We ran r²SCAN with semicore states on an O atom (bonded to 2 In and 3 Zn at 2.08 to 2.33 Å) in amorphous InGaZnO4 (cooled at 270 K/ps) (defect-free, quenched sample 4) (remark: such values missed their lab check; a learned potential made the glass) and found that its nuclear quadrupole coupling constant C_Q of ¹⁷O is 2.23 MHz.